First-principles data

Within DFT (PBEsol), Ti5Mo2C3N4 (Imm2) (-3% biaxial strain in the (100) plane) is found to have a strain energy of 37.56 meV atom⁻¹ and a half-trace of the in-plane stress tensor (compression negative) of -21.59 GPa.

Within CHGNet 0.3.0 (machine-learned potential), FeB (Pnma) (-4.5% uniaxial strain along [100], other dimensions held) is found to have a strain energy of 12.91 meV atom⁻¹ and a σ (uniaxial, tension positive) of -12.36 GPa.

Within MEAM (force field), MnFe2 (C2/m) (+2.4% uniaxial strain along [001]) is found to have a strain energy of 2.355 meV atom⁻¹ and a σ (uniaxial, tension positive) of 2.409 GPa.

Within Vashishta (force field), alpha-cristobalite SiO2 (P41212) (-1% uniaxial strain along [001]) is found to have a strain energy of 0.118 meV atom⁻¹ and a σ (uniaxial, tension positive) of -0.253 GPa.

CaPbTi2O6 (P4mm) (-1.2% uniaxial strain along [110]) was studied in PET-OMAD-S (machine-learned potential), where its strain energy equals 0.952 meV atom⁻¹ and its σ (uniaxial, tension positive) equals -1.962 GPa.

ordered Ga₁.₅Al₀.₅O₃ (Cm) (-1.5% uniaxial strain along [001]) was studied in SevenNet-0 (machine-learned potential), where its strain energy equals 1.559 meV atom⁻¹ and its σ (uniaxial, tension positive) equals -3.152 GPa.

Sc₃YLu₂O₉ (P3m1) (-1.5% biaxial strain in the (0001) plane) was studied in PET-MAD-S 1.6 (machine-learned potential), where its strain energy equals 5.391 meV atom⁻¹ and its half-trace of the in-plane stress tensor (compression negative) equals -4.908 GPa.

ordered ScIn₀.₅Ga₀.₅O₃ (R3) (-2.4% biaxial strain in the (0001) plane) was studied in SevenNet-l3i5 (machine-learned potential), where its strain energy equals 13.93 meV atom⁻¹ and its half-trace of the in-plane stress tensor (compression negative) equals -7.980 GPa.

A free-standing 2D crystal of GeBi₂Te₄ (-1% uniaxial strain along a shortest lattice vector) was studied in PET-MAD-S 1.6 (machine-learned potential), where its strain energy equals 0.496 meV atom⁻¹ and its in-plane uniaxial stress (+ tensile, − compressive) equals -0.681 N/m.

Within MACE-MPA-0 (machine-learned potential), MnCrB₈ (C2/m) (+1% biaxial strain in the (001) plane) is found to have a strain energy of 2.566 meV atom⁻¹ and a half-trace of the in-plane stress tensor (compression negative) of 5.410 GPa.

NiCoO₂ (R-3m) (+1.2% biaxial strain in the (11-20) plane) was studied in SevenNet-l3i5 (machine-learned potential) (remark: doubtful: it relaxed to a cell whose proportions differ from the given one's by over 8%), where its strain energy equals 1.937 meV atom⁻¹ and its half-trace of the in-plane stress tensor (compression negative) equals 2.612 GPa.

Sn₄Cu (Ccce) (+1% biaxial strain in the (001) plane) was studied in RPBE, where its strain energy equals 1.326 meV atom⁻¹ and its half-trace of the in-plane stress tensor (compression negative) equals 0.757 GPa.

Within GFN1-xTB (tight binding), ordered In₀.₂₅Ga₀.₇₅P (Cm) (+2.4% biaxial strain in the (100) plane) is found to have a strain energy of 11.62 meV atom⁻¹ and a half-trace of the in-plane stress tensor (compression negative) of 3.244 GPa.

Ga₄CoTh (Cmcm) (-1.5% uniaxial strain along [001]) was studied in DFT (r2SCAN), where its strain energy equals 1.492 meV atom⁻¹ and its σ (uniaxial, tension positive) equals -1.887 GPa.

ordered Ba₀.₅Sr₀.₅TiO₃ (I4mm) (-1% uniaxial strain along [100]) was studied in rigid-ion Morse (force field) (remark: doubtful), where its strain energy equals 0.956 meV atom⁻¹ and its σ (uniaxial, tension positive) equals -2.481 GPa.

AgIn (P-6m2) (+4.5% biaxial strain in the (0001) plane) was studied in DFT (PBEsol) (remark: doubtful), where its strain energy equals 21.18 meV atom⁻¹.

zinc blende InSb (-1% uniaxial strain along [111]) was studied in PET-MAD-S 1.6 (machine-learned potential), where its strain energy equals 0.664 meV atom⁻¹ and its σ (uniaxial, tension positive) equals -0.661 GPa.

GaIn₆As₇ (R3m) (+1% biaxial strain in the (0001) plane) was studied in DFT (PBE), where its strain energy equals 1.796 meV atom⁻¹ and its half-trace of the in-plane stress tensor (compression negative) equals 1.009 GPa.

rutile (TiO₂) (-0.5% biaxial strain in the (001) plane) was studied in DFT (LDA), where its strain energy equals 0.613 meV atom⁻¹ and its half-trace of the in-plane stress tensor (compression negative) equals -1.971 GPa.

AlBaBO₃F₂ (P-62c) (-0.5% biaxial strain in the (0001) plane) was studied in PET-OMAD-S (machine-learned potential), where its strain energy equals 0.355 meV atom⁻¹ and its half-trace of the in-plane stress tensor (compression negative) equals -0.980 GPa.

Within PET-OMat-S (machine-learned potential), Ru₂CeSi₂ (I4/mmm) (-1% uniaxial strain along [100]) is found to have a strain energy of 0.814 meV atom⁻¹ and a σ (uniaxial, tension positive) of -1.571 GPa.

ordered W₀.₅Mo₀.₅S₁.₇₅Se₀.₂₅ (Cm) (-1% uniaxial strain along [001]) was studied in MACE-MPA-0+D3(BJ) (machine-learned potential), where its strain energy equals 1.436 meV atom⁻¹ and its σ (uniaxial, tension positive) equals -2.517 GPa.

ordered Si₀.₅Ge₀.₅ (P-6m2) (-1% biaxial strain in the (10-10) plane) was studied in PET-OMat-S (machine-learned potential), where its strain energy equals 2.351 meV atom⁻¹ and its half-trace of the in-plane stress tensor (compression negative) equals -1.719 GPa.

PdCoFe₂ (Cmmm) (+2% biaxial strain in the (010) plane, other dimensions held) was studied in PET-OMat-S (machine-learned potential), where its strain energy equals 10.37 meV atom⁻¹ and its half-trace of the in-plane stress tensor (compression negative) equals 6.239 GPa.